A (101) film of V6Ga2C (about 9 Å thick (on the ordered crystal's own axes), with Ta for the outermost V) was studied in GGA-PBEsol, where its mean nearest-neighbour (NN) spacing equals 2.147 angstrom, its thickness t measured between outermost atomic centres equals 7.643 angstrom and its nearest-neighbour distance from a substitution site to the rest of the slab equals 2.007 angstrom.
Within r²SCAN, the LaScNi2Si2(11-20) surface [P-3m1, no. 164] (4.1 Å film) is found to have a mean nearest-neighbour (NN) spacing of 2.435 angstrom, a separation of the film's two opposite outermost atomic planes of 2.574 angstrom and a minimum nearest-neighbour distance of 2.300 angstrom.
the Ni6In2N(111) surface [Fm-3m, no. 225] (13.0 Å film) was studied in r²SCAN, where its mean nearest-neighbour (NN) spacing equals 2.056 angstrom, its separation of the film's two opposite outermost atomic planes equals 11.58 angstrom and its minimum nearest-neighbour distance equals 1.844 angstrom.
the AgCuSn(110) surface [F-43m, no. 216] (6.4 Å film) was studied in r²SCAN, where its mean nearest-neighbour (NN) spacing equals 2.613 angstrom, its separation of the film's two opposite outermost atomic planes equals 4.314 angstrom and its minimum nearest-neighbour distance equals 2.600 angstrom.